Calculated properties

bilayer LaI$_2$ was studied in r2SCAN+rVV10, where its work of separation W$_{sep}$ equals 0.26 J/m2, its k$_s$ equals 14.8 GPa/nm and its interlayer gap between outermost atomic planes equals 3.231 angstrom.

Within r2SCAN+rVV10, Ta (110) deposited on NiSi (011) (MnP structure) (remark: this method failed its lab check) is found to have a W$_{sep}$ of 3.97 J/m2, a W$_{ad}$ (capped at 2γ_metal) of 3.97 J/m2 and a Young's contact angle of 67 °.